With DFT-r2SCAN, we obtain for Nb3CoNi2Si3 [P3m1, no. 156] (biaxial ε∥ = +1%, (0001) plane) a (0001) out-of-plane strain of -0.922 %. With DFT-HSE06, we obtain for MnCr2SiSe6 [R3, no. 146] (biaxial ε∥ = +1%, (0001) plane) a (0001) out-of-plane strain of -0.822 %. Calculations on Ge7S2SeTe4 [R3m, no. 160] (biaxial ε∥ = +0.8%, (0001) plane) with DFT-r2SCAN yield a (0001) out-of-plane strain of -1.038 %. Calculations on La3BiSe2 [P-3m1] (+1.5% biaxial strain in the (0001) plane) with DFT-r2SCAN yield a (0001) out-of-plane strain of -1.634 %. Calculations on Na2IrF6 [P-31m] (+1% biaxial strain in the (0001) plane) with DFT-HSE06 yield a (0001) out-of-plane strain of -0.990 %. With DFT-r2SCAN, we obtain for AgZnIn2 [R-3m, no. 166] (biaxial ε∥ = +2.4%, (0001) plane) a (0001) out-of-plane strain of -2.135 %. With DFT-r2SCAN, we obtain for CoPtCu5 [R3m, no. 160] (biaxial ε∥ = -1.2%, (0001) plane) a (0001) out-of-plane strain of 0.809 %. Calculations on Chevrel-phase NpMo6Se8 (biaxial ε∥ = +1.5%, (0001) plane) with DFT-PBEsol yield a (0001) out-of-plane strain of -0.786 %.